Crystal	Space group	Theory	Remark	Result
tetragonal NbAg2Cu	P4/mmm	SOGGA	doubtful	formation energy from the elements 0.5 eV/atom
monoclinic Cs3RbHFBr2	Pm	DFT-PBEsol	-	static k value 12
orthorhombic Cs2La2ZnCdTe6	Amm2	r2SCAN+SOC	-	conduction-band effective mass 0.39 m_0
monoclinic ReWS2Se2	Cm	rVV10	-	cell volume per atom 20 Å^3/atom